DFT results

| formula | symmetry | functional | calculated onset above band gap [eV] | onset of direct absorption at 10 per μm [eV] | direct absorption at 589 nm [per μm] | efficiency of an ideal solar cell 0.5 μm thick by direct absorption [%] |
|---|---|---|---|---|---|---|
| tetragonal PbEu2SnTe4 | P4/mmm | r²SCAN+rVV10 shifted to the HSE06 gap | 0.20 | 1.24 | 21 | 25.0 |
| tetragonal La2ThPN5 | I4/mcm | r²SCAN shifted to the HSE06 gap | 0.29 | 3.24 | 0.00 | 12.2 |
| orthorhombic Cd2Sb2O7 | Imma | r²SCAN shifted to the HSE06 gap | 1.10 | 4.47 | 0.00 | 1.0 |
| triclinic Ra3TiTa2O9 | P-1 | r²SCAN+U shifted to the HSE06 gap | 0.53 | 1.41 | 19 | 14.5 |
| orthorhombic YInTe3 | Ama2 | r²SCAN shifted to the HSE06 gap + spin-orbit coupling | 0.44 | 2.33 | 4.8 | 22.1 |
| trigonal CaCu2S2 | P-3m1 | r²SCAN shifted to the HSE06 gap | 0.09 | 3.45 | 0.00 | 11.9 |
| tetragonal NaNpMo2O8 | I-4 | r²SCAN shifted to the HSE06 gap | 0.04 | 1.91 | 23 | 27.1 |
| AgHg2PaBr6 | P-3m1 | r²SCAN+rVV10 shifted to the HSE06 gap | 0.07 | 2.68 | 4.5 | 22.6 |
| orthorhombic Ba4Y2Cu6O13 | Fmmm | r²SCAN shifted to the HSE06 gap | 0.29 | 2.80 | 0.00 | 11.6 |
| monoclinic SrCa5Te6 | C2/m | r²SCAN+rVV10 shifted to the HSE06 gap | 1.05 | 3.46 | 0.00 | 1.4 |
| monoclinic Sr2CaRhO6 | P21/c | r²SCAN shifted to the HSE06 gap | 0.23 | 1.80 | 39 | 26.1 |
| monoclinic Sr5Cr2N6 | C2/c | r²SCAN shifted to the HSE06 gap | 0.37 | 1.91 | 30 | 25.5 |